Simulation summary

1. trigonal FeCoGa in P3̄m1: r²SCAN, at 300 K with vibrations V(300 K) from r2SCAN with phonon contributions 12.12 Å3/atom
2. cubic BaYMnH₆ in F4̄3m: HSEsol magnetization M 0.00 μ_B/atom
3. trigonal Ga₂As₂HBr in P3m1: HSE06+D3 formation enthalpy -0.40 eV/atom
4. La2YWO3N3 in P21: DFT-r2SCAN bulk modulus K 160 GPa
5. tetragonal Bi₆O₆TeCl₄ in I4/mmm: DFT-HSE06 calculated minimum direct energy gap 1.98 eV, ρ 8.01 g/cm3, energy relative to competing phases 19 meV atom⁻¹
6. rhombohedral cesium niobate in R3̄: DFT-HSE06 magnetization M 0.00 μ_B/atom
7. rhombohedral Sr₂AlSn₃ in R3m: DFT-r2SCAN ρ 4.78 g/cm3, energy relative to competing phases 26 meV atom⁻¹, cohesive energy 3.37 eV/atom, electronic DOS g(EF) 0.27 per eV per atom
8. Ba3PdO4 in I4/mmm: r²SCAN+rVV10 formation enthalpy -2.32 eV/atom
9. La2Pd10PtGa3Th4O10 in Cmcm: DFT-r2SCAN formation enthalpy -2.31 eV/atom
10. Cs4AgNi2AuO8 in Cm: r²SCAN+U (remark: the magnetic order is undecided) maximum on-site magnetic moment 0.83 Bohr magnetons, magnetic polarization J 0.06 T, energetic preference for ferromagnetism over the lowest-lying alternative ordering 0.0 meV per magnetic atom
11. trigonal praseodymium oxysulfide in P3̄m1: r²SCAN+rVV10 bulk modulus K 115 GPa
12. orthorhombic calcium metavanadate in Pmn2₁, start: r²SCAN, carriers: electrons: G0W0 from r²SCAN, with spin-orbit coupling where it matters, averaged at 300 K, over all directions average electron effective mass me* from G0W0 1.26 m0